Computed values

Compound; System; Method; Remark; Result
bare Cu(111); "reaction Co(CO)3(NO) → Co(CO)3* + NO* at a full inhibitor layer of aniline (bound by aniline → C6H6N* + ½ H2; 5.4 per nm²), 1.48 nm² cell, gas at 10 Pa"; transition-state theory on r2SCAN+rVV10; "not checked against measurements; a structure isn't fully relaxed; a surface atom is drawn up, over an unknown barrier; from a constrained structure, not a true saddle; the final products' energy is unknown; with estimated vibrations"; "log10 of net reaction events per site per second at 150 °C, disregarding competing reactions -64.8; log10 of net reaction events per site per second at 250 °C, disregarding competing reactions -52.5; log10 of net reaction events per site per second at 350 °C, disregarding competing reactions -44.1"
a-HfO₂ slab with 6.7 surface OH per nm²; "reaction O-H* + HfCl4 → O-HfCl3* + HCl at a full inhibitor layer of FC6H4NH2 (bound by FC6H4NH2 + OH* → C6H5NF* + H2O; 3.3 per nm²), less one molecule per cell,, 1.19 nm² periodic slab, gas held at 10 Pa"; transition-state theory on r2SCAN+rVV10; "not checked against measurements; one patch of a glass that a learned potential made; with estimated vibrations"; "log10 of net reaction events per site per second at 150 °C, disregarding competing reactions -7.4; log10 of net reaction events per site per second at 250 °C, disregarding competing reactions -3.5; log10 of net reaction events per site per second at 350 °C, disregarding competing reactions -0.8"
low-cristobalite SiO₂(101) carrying 4.9 Si-H moieties per nm²; reaction Si-H* + RuCp2 → Si-Ru(C5H5)* + CpH (RuCp2 = bis(cyclopentadienyl)ruthenium), 1.63 nm² periodic slab, gas held at 10 Pa; transition-state theory on optB88-vdW//r2SCAN+rVV10; r2SCAN+rVV10 missed its lab check on sticking probabilities; "log10 of net reaction events per site per second at 150 °C, disregarding competing reactions -21.5; log10 of net reaction events per site per second at 250 °C, disregarding competing reactions -16.4; log10 of net reaction events per site per second at 350 °C, disregarding competing reactions -13.1; log10 of net reaction events per site per second at 450 °C, disregarding competing reactions -10.8"
Ru(0001), with a quarter layer of O in hcp hollows (2×2); "reaction Ru(EtCp)2 → C14H17Ru* + H* (by C-H scission, on the surface's metal atoms; Ru(EtCp)2 = bis(ethylcyclopentadienyl)ruthenium) at a full inhibitor layer of (dimethylamino)trimethylsilane (bound by SiMe3(NMe2) → SiC3H9* + C2H6N*; 1.1 per nm²), 1.76 nm² cell, gas at 10 Pa"; transition-state theory on optB88-vdW//r2SCAN+rVV10; "not checked against measurements; assumes that the H is carried off; the inhibitors move aside, over an unknown barrier; with estimated vibrations"; "log10 of net reaction events per site per second at 150 °C, disregarding competing reactions -3.2; log10 of net reaction events per site per second at 250 °C, disregarding competing reactions -2.6; log10 of net reaction events per site per second at 350 °C, disregarding competing reactions -2.2"
clean Ir(111); "reaction [C5H14NSi]* + Hf(NMe2)4 → NMe2* + [C5H14NSi]Hf(NMe2)3* (Hf(NMe2)4 = tetrakis(dimethylamido)hafnium) at a full inhibitor layer of (dimethylamino)trimethylsilane (bound by SiMe3(NMe2) → SiC5H14N* + ½ H2; 1.9 per nm²), 1.59 nm² periodic slab, gas held at 10 Pa"; transition-state theory on optB88-vdW//r2SCAN+rVV10; "not checked against measurements; the product can fall back, so it assumes a further step that takes 1 s; with estimated vibrations"; "log10 of net reaction events per site per second at 150 °C, disregarding competing reactions -27.0; log10 of net reaction events per site per second at 250 °C, disregarding competing reactions -25.9; log10 of net reaction events per site per second at 350 °C, disregarding competing reactions -25.0"
OH-covered wurtzite CoO(0001) (5.7 bridging OH/nm²) as a model for the native oxide on Co; "reaction O-[C3H9Si]* + Hf(NMe2)4 → O-Hf(NMe2)3* + [C3H9Si]NMe2 (Hf(NMe2)4 = tetrakis(dimethylamido)hafnium) at a full inhibitor layer of (dimethylamino)trimethylsilane (bound by SiMe3(NMe2) + H* → SiC3H9* + C2H7N; 2.8 per nm²), less one molecule per cell,, 1.40 nm² periodic slab, gas held at 10 Pa"; transition-state theory on r2SCAN+rVV10; "not checked against measurements; with estimated vibrations"; "log10 of net reaction events per site per second at 150 °C, disregarding competing reactions -10.0; log10 of net reaction events per site per second at 250 °C, disregarding competing reactions -9.5; log10 of net reaction events per site per second at 350 °C, disregarding competing reactions -9.1"
clean W(110); "reaction HfCl4 → HfCl3* + Cl* at a full inhibitor layer of phenol (bound by phenol → C6H5O* + ½ H2; 2.7 per nm²), 1.48 nm² periodic slab, gas held at 10 Pa"; transition-state theory on optB88-vdW//r2SCAN+rVV10; "not checked against measurements; the product can fall back, so it assumes a further step that takes 1 s; with estimated vibrations"; "log10 of net reaction events per site per second at 150 °C, disregarding competing reactions -0.2; log10 of net reaction events per site per second at 250 °C, disregarding competing reactions -2.8; log10 of net reaction events per site per second at 350 °C, disregarding competing reactions -4.6"
clean Mo(110); "reaction Ru(tmm)(CO)3 → Ru(tmm)(CO)2* + CO* (Ru(tmm)(CO)3 = tricarbonyl(trimethylenemethane)ruthenium) at a full inhibitor layer of trimethoxy(propyl)silane (bound by Si(nPr)(OMe)3 → SiC5H13O2* + CH2O* + ½ H2; 2.0 per nm²), 1.54 nm² periodic slab, gas held at 10 Pa"; transition-state theory on rev-vdW-DF2//r2SCAN+rVV10; "not checked against measurements; from a constrained structure, not a true saddle; the inhibitors move aside, over an unknown barrier; the product can fall back, so it assumes a further step that takes 1 s; the top may be a constrained point on the way into the layer; with estimated vibrations"; log10 of net reaction events per site per second at 150 °C, disregarding competing reactions -9.3